{"formula": "monoclinic HfO2", "case": "vacancy on the oxygen sublattice paired with tin substituting for hafnium (V(O)–Sn(Hf)), 3-coordinate O site, mean O–Hf bond length 2.08 Å, spin-only moments 1 μB (charge +1) and 0 μB (charge 0)", "xc": "r2SCAN", "remark": "one charge is never the lowest (negative U); such energies were too low in their lab check", "vertical emission energy if radiative (electron capture at charge +1) [eV]": 1.31, "vertical photoionization energy (electron release from charge 0) [eV]": 3.87}